First-principles data

NaAsTe2 (space group P4/mbm), at 1.5 GPa
functional: SCAN
density of states within about 0.2 eV of the Fermi energy: 0.597 states/eV per atom

TlAsGe2N4 (space group I-4), at 4 GPa
functional: PBEsol
density of states within about 0.2 eV of the Fermi energy: 0.693 states/eV per atom

Si5C4Ge (space group Imm2)
functional: PBEsol
density of states within about 0.2 eV of the Fermi energy: 0.097 states/eV per atom

Sn3SiGe4 (space group R3), +2% biaxial strain in the (0001) plane, other dimensions held
functional: PBE
density of states within about 0.2 eV of the Fermi energy: 0.372 states/eV per atom
strain-induced change in total energy: 4.952 meV/atom
direction-averaged in-plane stress σip (positive for tension): 1.694 GPa